| crystal | symmetry | method | result |
|---|---|---|---|
| RbCdF2Br | P4mm | DFT (r2SCAN) | highest zone-centre vibration of the computed cell 417.6 cm⁻¹ |
| Ru<sub>4</sub>Al<sub>3</sub>Sn | Pmmm | LAK | density of states within about 0.2 eV of the Fermi level 0.705 states/eV per atom |